DFT results

Crystal  Space group  System  Method  Lowest zone-center optical phonon frequency (negative if imaginary) [cm⁻¹]
HfSn2O6  P-31m  +2.4% uniaxial strain along [0001]  DFT (LDA)  85.42